* three-reactant thermal ALD of molybdenum on the Mo(110) facet, with a MoBr₄ dose, then a CH₃CH₂I dose, then a H₂ dose, doses: 10 Pa for 2 s then 100 Pa for 10 s then 100 Pa for 10 s, with 5 s purges: a mean-field microkinetic model on RPBE//rev-vdW-DF2 (worse than guessing on published processes) (remark: this model missed its lab check; no growth of Mo; that may be false, as this functional puts deposition too far uphill) net areal density of Mo atoms added per cycle at 100 °C 0.00 atoms/nm², net areal density of Mo atoms added per cycle at 200 °C 0.00 atoms/nm², net areal density of Mo atoms added per cycle at 300 °C 0.00 atoms/nm²
* dissociation of adsorbed O₂ into 2 adsorbed O atoms on Al/Sc-terminated Al₃Sc(111): harmonic transition-state theory on rev-vdW-DF2 (remark: this method missed its lab check on barriers; it probably has a faster way to split) base-10 logarithm of the forward reaction rate constant in s⁻¹ at 200 °C 13.0, base-10 logarithm of the forward reaction rate constant in s⁻¹ at 300 °C 13.0, base-10 logarithm of the forward reaction rate constant in s⁻¹ at 400 °C 13.0, base-10 logarithm of the per-site reverse rate constant in s⁻¹ at 300 °C and unit coverages -34.7, log10 of the reactive sticking coefficient at 300 °C 0.0
* bare W(110), O atom (bonded to C, and to 2 W of the surface; one of 2 alike) of intact adsorbed tricarbonyl(2,3-dimethylbutadiene)ruthenium, coverage 0.88 per nm²: RPBE ΔSCF on r2SCAN+rVV10 geometries (remark: not checked against measurements; at best metastable, as a reacted form is lower) vacuum-referenced O 1s BE shift (WF of the adsorbate-free surface added) from O bound to C in Ru(DMBD)(CO)₃ vapor -2.85 eV
* sapphire (Al₂O₃), Al-site P (P_Al), charge -2, atom: Al with 6 O at 1.82 to 2.35 Å, 2.5 Å from the defect: r2SCAN ΔSCF (remark: such values missed their lab check, which had only other elements) binding-energy shift of the Al 2p photoemission peak from its position in the defect-free material -0.79 eV, initial-state component of the aluminum 2p XPS chemical shift, referenced to the defect-free host -0.47 eV, screening contribution to the Al 2p binding-energy shift with respect to the pristine crystal -0.32 eV
* amorphous oxide with a metal composition of In:Ga:Zn = 2:3:1, Ga atom (bonded to 4 O; 2.58 Å from the defect) at interstitial H (charge -1; as a hydroxyl; nearest metals Ga at 2.5 Å, Ga at 2.6 Å, Ga at 2.6 Å, In at 2.9 Å and In at 2.9 Å): DFT (r2SCAN) (remark: such values missed their lab check; a learned potential made the glass; it may ionize in a larger cell; metals trap two of the electrons, and in HSE06 such forms are almost never as stable as charge +1; the sign means little, as η is near 1) ⁷¹Ga QCC (C_Q) 13.2 MHz, quadrupole asymmetry parameter η 0.98
* rutile TiO₂ with 4 Al_Ti and 2 V_O per 16-f.u. cell, lowest arrangement found, stress-free, space group C2/m, the ideal rutile cell's axes a ≤ b: r2SCAN+rVV10 (remark: not checked against measurements) length of lattice vector a 4.544 Å, b-axis lattice constant 4.561 Å, cell length c 2.931 Å, V per formula unit 30.33 Å3, largest departure of a unit-cell angle from 90° 2.8 deg
* Si(111), with one Cl on each top Si atom, etch step (*Si)SiCl3 + *Si-Cl → *Si-*Si + SiCl4(g), where the two that stay were already bonded before the step (SiCl4 leaving, with a neighbour's Cl; once the site has reacted with 2 HCl), 1.15 nm² cell: RPBE//r2SCAN+rVV10 (remark: r2SCAN+rVV10 missed its lab check on desorption; a better way to the gas may need less; includes the strain of a crowded layer) ΔE_des of the gaseous product -0.39 eV
* amorphous oxide with a metal composition of In:Ga:Zn = 5:1:6, O atom (neighbours In at 2.06 Å (which has 4 O), Zn at 2.10 Å (4 O), In at 2.19 Å (6 O), In at 2.32 Å (5 O)), defect-free, quenched sample 4, 1 eV broadening, energy scale calibrated to ZnO's measured peak: LAK with a full core hole on r2SCAN geometries (remark: such values missed their lab check; a learned potential made the glass) O K-edge onset energy (σ = 0.25 Mb) 530.94 eV, O K-edge absorption centroid position in the 528–548 eV window 538.29 eV, energy of the 1st of 2 peaks in the oxygen K-edge X-ray absorption spectrum 532.9 eV, photon energy of O K-edge absorption peak 2 of 2 538.3 eV